Calculated properties

[r²SCAN+rVV10 on rescaled r²SCAN geometries] tungsten mononitride (WN) (Pm-3m), one B atom captured by the N monovacancy, B coordinated by 6 W, vacancy formation energy included, referenced to α-rhombohedral B and elemental N (remark: not checked against measurements; a site further from the vacancy may bind it more): solution energy (without zero-point energy) = 3.02 eV
[r²SCAN] c-boron nitride, substitutional vanadium on the boron site: unpaired electrons (charge +2) = 0.0, unpaired electrons (charge +1) = 1, unpaired electrons (charge 0) = 2, unpaired electrons (charge -1) = 3, local moment on the V atom (charge +1, in its PAW sphere) = 0.94 μB, local moment on the V atom (charge 0, in its PAW sphere) = 1.80 μB
[RPBE] B substituting for Si at the coincidence interface of Si-terminated NiSi2(111) with Ta-terminated WC-type TaN(0001), one solute atom per 0.88 nm², matched at 7:12 surface cells, rotated by 10.9°, TaN strained by -1% and -1% (remark: not checked against measurements; an idealized interface, with no sites tried inside the TaN): segregation energy from a substitutional site in bulk NiSi2 (negative if bound) (most stable site) = -1.06 eV
[HSE06] α-aluminum(III) oxide (R-3c), pair made of substitutional zirconium on the aluminum site and substitutional chlorine on the oxygen site, charge 0, spin 1, about C1 symmetry, nucleus: Al with 6 O at 1.85 to 2.01 Å, 3.47 Å from the atom with the most spin (remark: the ground state is unsure; the isotropic part lacks core polarization): principal ²⁷Al hyperfine value (smallest in size) = 10.6 MHz, principal ²⁷Al hyperfine value (middle in size) = 10.8 MHz, principal ²⁷Al hyperfine value (largest in size) = 13.0 MHz
[r²SCAN+rVV10] bare Co(0001), reaction WCl5 → WCl4* + Cl* (dissociative adsorption), 0.84 nm² cell (remark: not checked against measurements; its electronic state is in doubt): adsorption energy before reaction (negative if bound) = -4.20 eV, reaction energy (from the separated reactants to the product) = -4.26 eV, reaction energy (from the separated reactants to the product, at the best site found) = -4.67 eV
[RPBE on r²SCAN geometries] restructured a-Si3N4 with NH2 and NH, one impact of a neutral 5 eV Cl atom, incident along the normal, aimed at a point 0.1 Å from the highest Si atom, on a line that passes 0.60 Å from H 0.7 Å above the top and 0.66 Å from N at the top, slab at 0 K (remark: not checked against measurements; one trajectory, not a mean; a learned potential made the glass): lasting energy change (of the relaxed slab holding the Cl and whatever left it, at rest, over the untouched slab and the free projectile) = -1.39 eV
[harmonic transition-state theory on RPBE//rev-vdW-DF2] decomposition of *(CH3)2NNH2 to *N(CH3)2 and *NH2 on CH3-modified Ru(0001) (CH3 coverage 5.9 nm⁻²), slab cell with a surface area of 1.02 nm² (remark: may be too fast, as any rise to the separated fragments isn't counted; the reactant is unbound in this method, so this means little): log10 of the forward rate constant in s⁻¹ (200 °C) = 2.5, log10 of the forward rate constant in s⁻¹ (300 °C) = 4.2, log10 of the forward rate constant in s⁻¹ (400 °C) = 5.3
[rev-vdW-DF2] bare Ta(110), ordered monolayer of the sulfonic acid C18H38O3S (R-SO3H → RSO3* + ½ H2, R = octadecyl), 3.72 molecules per nm², 2 per cell (remark: not checked against measurements): reaction energy per molecule (from the uncoated surface and the gas, negative if favourable) = -3.95 eV, reaction energy per area (from the uncoated surface and the gas, negative if favourable) = -14.7 eV/nm², work function of the uncoated surface = 4.98 eV
[r²SCAN] Ta5N6 (P63/mcm), germanium interstitial migration: Bader charge of Ge (in the lowest state) = 1.73 e, magnetic moment of Ge (in the lowest state) = 0 μB, relaxation volume (in the lowest state) = 7.1 Å³, shortest Ge-N distance (in the lowest state) = 2.09 Å
[r²SCAN] gallium monophosphide (GaP) (F-43m), Si_P at the Ga core of the perfect 60° dislocation, Burgers vector 1/2⟨110⟩, line along ⟨110⟩, glide plane (111), core structure: glide set, with a 5/7 ring and a single period, one defect per 15.4 Å of line: distance from Si to its nearest atom (in the bulk, charge -1) = 2.35 Å, Löwdin charge of Si (in the bulk, charge -1) = -0.08 e
[r²SCAN] amorphous InGaZnO4, O atom (bonded to 2 In and 1 Ga; to 2 In and 2 Ga without the defect; 3.11 Å from the defect) at an O vacancy holding one H (charge -1; as H on metal; the missing O was bonded to 1 Ga and 3 Zn; nearest metals Zn at 1.6 Å, Zn at 1.8 Å, Ga at 1.9 Å, Zn at 2.0 Å and In at 3.4 Å) (remark: such values missed their lab check; a learned potential made the glass; metals trap two of the electrons, and in HSE06 such forms are almost never as stable as charge +1; the sign means little, as η is near 1): quadrupole coupling C_Q of ¹⁷O = -3.70 MHz, field-gradient asymmetry η = 0.98
[ωB97M-V//ωB97X-D3(BJ)] gas-phase protolysis Pt(CH3)3Cp + CH3CH2OH → Pt(CH3CH2O)(CH3)2Cp + CH4 (remark: this method missed its lab check on activation energies): activation enthalpy at 298 K (from separated reactants, singlet path) = 180.7 kJ/mol
[PBEsol on HSE06 geometries] wurtzite gallium mononitride, pair made of substitutional germanium on the gallium site and substitutional iron on the gallium site, charge 0, spin 2, about C1 symmetry, nucleus: Ga with 4 N at 1.94 to 1.95 Å, 3.22 Å from the atom with the most spin (remark: the isotropic part lacks core polarization): isotropic ⁶⁹Ga hyperfine coupling a = 9.45 MHz, axial ⁶⁹Ga hyperfine coupling b (A∥ = a + 2b) = 0.63 MHz
[r²SCAN] copper (Cu) (Fm-3m), pair of substitutional Si and Ti atoms on the Cu sublattice, 108-site supercell, pair separation 3.57 Å, lattice-site separation 3.57 Å, 4 common host neighbors: change in the relaxation volume on pairing = -0.2 Å³, largest displacement of a host atom = 0.05 Å, Bader charge of Si = 0.11 e, shortest Si-Cu distance = 2.51 Å, displacement of Si off the lattice site = 0.01 Å, Bader charge of Ti = 1.38 e
[r²SCAN] amorphous InZnO_x (In/Zn = 1/1), O atom (neighbours Zn at 1.87 Å (which has 2 O), Zn at 1.92 Å (4 O), In at 2.11 Å (6 O); 3.26 Å from the defect) at an O vacancy holding one H (charge 0; as H on metal; the missing O was bonded to 1 In and 2 Zn; nearest metals Zn at 1.8 Å, Zn at 1.9 Å, In at 2.7 Å, Zn at 3.2 Å and Zn at 3.7 Å) (remark: not checked against measurements; a learned potential made the glass; this form is never the stable one in HSE06): isotropic ¹⁷O hyperfine coupling = -19.4 MHz, principal ¹⁷O hyperfine value (smallest in size) = -11.3 MHz, principal ¹⁷O hyperfine value (middle in size) = -11.3 MHz, principal ¹⁷O hyperfine value (largest in size) = -35.6 MHz
[rev-vdW-DF2] reaction Cu(Me-amd)* → Cu* + Me-amd* on Al-terminated θ-CuAl2(001) precovered with 15.7 Al per nm², 1.46 nm² cell, Me-amd: N,N'-dimethylacetamidinate (remark: this method missed its lab check on clean surfaces' barriers): energy of the transition state relative to the gas-phase reactant = -4.38 eV
[ωB97M-V/SMD//B3LYP-D4] third transition state for Si–N bond breaking in silicon nitride wet etching by aqueous OH⁻ (cluster model Si(NH2)2(OH)-NHSiH3), 6 further explicit waters, etchant at 1 mol/L, associative path; at this point: H transfer: Si-N Wiberg bond order (bond to the leaving group) = 0.68, intrinsic atomic orbital charge on the central Si = 1.74 e, intrinsic atomic orbital charge on the leaving N = -1.17 e
[optB88-vdW//rev-vdW-DF2] reaction Al(EtCp)Cl2* → AlCl2* + (EtCp)* on Al-terminated NiAl(100) (remark: this method puts whole depositions too far uphill; an adsorbate's ring lies on the surface, and has nearly left its metal): reaction energy (each species adsorbed separately) = -0.47 eV
[ωB97X-D3(BJ)] protonolysis reaction PtF6(g) + CH3OH(g) → Pt(CH3O)F5(g) + HF(g): transition-state entropy at 298 K and 1 bar (relative to the separated reactants, triplet path, step 1 of 2) = -94.3 J/(mol K), zero-point contribution to the transition-state enthalpy (relative to the separated reactants, triplet path, step 1 of 2) = -12.1 kJ/mol
[PBE0-D3(BJ)//ωB97X-D3(BJ)] the gas-phase ligand exchange Co(tmeda)Cl2 + AlH(CH3)2 → CoH(tmeda)Cl + Al(CH3)2Cl, tmeda: tetramethylethylenediamine (remark: not checked against measurements): reaction enthalpy at 298 K = 10.1 kJ/mol
[HSE06-D3(BJ) on r²SCAN+rVV10 geometries] a bilayer of GaSe-type GaInS2 (S-In-Ga-S from the bottom) on ZrS2 in AbC CbbC stacking, sites lettered from the bottom, anions in capitals, strained to a common lattice (remark: not checked against measurements; sensitive to the layer spacing, which this method didn't relax): energy relative to AbC AccA stacking = 106.87 meV per unit cell
[CCSD(T)//ωB97X-D3(BJ)] abstraction TaI5(g) + GeH3(g) → TaI4(g) + GeH3I(g) (remark: the same calculation in ωB97M-V missed its lab check on transition metals' reaction enthalpies; strong spin-orbit coupling is left out): reaction enthalpy at 298 K = -98.9 kJ/mol
[G0W0@ωB97X-D3(BJ)//ωB97X-D3(BJ)] gaseous HfMeF2, name: difluoro(methyl)hafnium (remark: not checked against measurements): binding energy of occupied level 7 (counted from the highest, with levels of like energy grouped) = 15.4 eV, binding energy of occupied level 8 (counted from the highest, with levels of like energy grouped) = 15.9 eV, binding energy of occupied level 9 (counted from the highest, with levels of like energy grouped) = 22.0 eV, binding energy of occupied level 10 (counted from the highest, with levels of like energy grouped) = 35.3 eV
[ωB97M-V//ωB97X-D3(BJ)] Ru(CO)3 + H2S → RuH(SH)(CO)3 (gas phase, oxidative addition) (remark: this method missed its lab check on transition metals' reaction enthalpies): reaction enthalpy at 298 K = -199.7 kJ/mol, Gibbs energy of reaction at 100 °C and 1 bar = -141.1 kJ/mol, Gibbs energy of reaction at 200 °C and 1 bar = -125.1 kJ/mol, Gibbs energy of reaction at 300 °C and 1 bar = -109.3 kJ/mol, Gibbs energy of reaction at 400 °C and 1 bar = -93.6 kJ/mol
[HSE06 ΔSCF] layer of (001)-oriented m-HfO2 with an amorphous SiO2 underlayer, O atom (bonded to 2 Si at 1.63 Å and 1 Hf at 2.79 Å; 4.2 Å from the defect's centre; 1.7 Å into the amorphous SiO2 from the interface) at an O vacancy (charge +2; 0.6 Å into the amorphous SiO2 from the interface) in a stack (remark: atoms' shifts narrowly missed their lab check; one small model of the interface): core-level O 1s binding-energy shift (relative to the same atom without the defect) = 2.47 eV
[TASK] interstitial oxygen close to the interface of a HfO2/SiO2 bilayer on (001)-oriented Si0.75Ge0.25 biaxially strained to the Si lattice constant, 0.9 Å into amorphous SiO2 from interface 1, the upper Si0.75Ge0.25(001) face against SiO2, bonded to 2 Si at charge 0 and to 2 Si at charge -2 (remark: one site in one model; a metastable level in HSE06; its rebonding leaves an atom further out short of a bond; the defect moves or rebonds away from this site; not converged with the cell's size; the same calculation in HSE06 missed its lab check): transition level above valence band of Si0.75Ge0.25 (0/-1) = 0.49 eV
[r²SCAN on r²SCAN+rVV10 geometries] fluorinated anatase TiO2(101), with 5.2 terminal F and 5.2 bridging F per nm², reacted MoO2Cl2 (turned into Cl2FMoO2 (with F from the slab, on F and Ti)), surface coverage 0.86 nm⁻² (remark: other products may be lower): shift of the vacuum level by the adsorbate (relative to the adsorbate-free surface) = -0.46 eV
[HSE06 on r²SCAN geometries] gallium monoarsenide (GaAs) (F-43m), Sn_Ga at the As core of the perfect 60° dislocation, Burgers vector 1/2⟨110⟩, line along ⟨110⟩, glide plane (111), core structure: glide set, with a 5/7 ring and a single period, one defect per 16.0 Å of line (remark: not checked against measurements; includes the potential of a charged line, which depends on the cell): transition level above the bulk valence band (+1/0, at the core) = 1.03 eV
[r²SCAN] HfO2 in the orthorhombic Pbcn structure with 6.25% Ca and 12.5% Nb substitution on the cation sublattice, cell and ions relaxed to zero stress, single Hf26Nb4Ca2O64 SQS cell (remark: not checked against measurements): shortest edge of the pseudocubic cell = 4.912 Å, middle edge of the pseudocubic cell = 5.221 Å, longest edge of the pseudocubic cell = 5.727 Å
[r²SCAN on HSE06 geometries] bixbyite diindium trioxide, pair made of the indium vacancy and substitutional tungsten on the indium site, charge +1, spin 1/2, on the In site with 6 O at a mean 2.18 Å and the In site with 6 O at a mean 2.19 Å, about C1 symmetry, nucleus: In with 6 O at 2.07 to 2.30 Å, 2.3 Å from the atom with the most spin (remark: this charge is never the stable one): quadrupole coupling eQVzz/h of ¹¹⁵In = 96.9 MHz, net spin on the atom (in its Voronoi cell) = -0.006 electrons
[PBEsol] adsorbate-free Si(001)-(2x1), band of the wag of GeH2 bonded to Ge (mixed with the wag of H bonded to Ge and Si; the higher in wavenumber of 2 such; one mode per cell) at the reacting site after the step Ge2H6(g) → Ge2H5* + H* (at the two atoms of one dimer (bare Si and bare Ge)), 2.4 nm² per periodic cell (remark: not checked against measurements; the product may have lower forms): infrared intensity (per cell, field normal to the surface) = 19 km/mol
[r²SCAN with half a core hole] amorphous GaZnO_x (Ga/Zn = 1/5), O atom (neighbours Zn at 1.89 Å (which has 4 O), Zn at 1.91 Å (4 O), Zn at 1.92 Å (4 O)), defect-free, melt-quenched sample 6, broadened by 1 eV, energy scale aligned to the experimental peak of ZnO (remark: not checked against measurements; a learned potential made the glass): peak cross-section of the O K-edge absorption (1st of 3 peaks) = 1.13 Mb, peak cross-section of the O K-edge absorption (2nd of 3 peaks) = 1.10 Mb, peak cross-section of the O K-edge absorption (3rd of 3 peaks) = 0.62 Mb